Calculated properties

| compound | functional | remark | result |
|---|---|---|---|
| Tl(0001) on ZrO2(101) (tetragonal zirconia structure) | r2SCAN+rVV10 with HSE06 band edges | - | barrier height ΦBn 1.11 eV |
| cubic YSb(100)/hexagonal BaNiO3(11-20) | r2SCAN+rVV10 with HSE06 band edges | this method failed a lab check: a barrier's change between two metals on one substrate | barrier height ΦBn 0.49 eV; barrier height ΦBp 2.70 eV |